{"compound": "Cu2AuAl", "space_group": "Fm-3m", "system": "at 5 GPa", "method": "GGA-PBEsol", "calculated band-gap energy [eV]": 0.00}